DFT results

PBE+D3 gives tetragonal potassium hyperoxide [#139] a local spin moment on O of 0.32 μB.